{"compound": "hydroxylated (111) surface of bixbyite-type In₂O₃ with a bridging OH coverage of 3.4 nm⁻²", "system": "surface O atom (bonded to 3 In, and to Al of the adsorbate; 0.4 Å below the adsorbate-free surface's top heavy atom) beside the adsorbed product of the step O-H* + AlCl3 → O-AlCl2* + HCl, surface coverage 0.56 nm⁻²", "method": "r2SCAN+rVV10", "remark": "the product may have lower forms", "minimum O–In bond length [Å]": 2.17, "longest O-In bond distance [Å]": 2.40, "O–Al bond length to the adsorbate [Å]": 1.75}
{"compound": "interstitial Si in amorphous Hf₄₁Si₁₁N₄₈", "system": "relaxation started from the biggest holes in the network, averaged over sites", "method": "r2SCAN", "remark": "this method missed its lab check; a learned potential made the glass; other atoms move most in some hops; single hops understate the barrier to diffusion", "minimum single-hop barrier [eV]": 0.92, "E_sol at the TS of the minimum-barrier hop (vs. bulk Si) [eV]": 1.85}